First-principles data

CH2C(C)CH2 adsorbed on the Ru(10-15) surface by rev-vdW-DF2 → shortest bond from adsorbate C to surface Ru 2.03 Å, longest C-C bond length within the adsorbate 1.47 Å, C-H bond length within the adsorbate 1.10 Å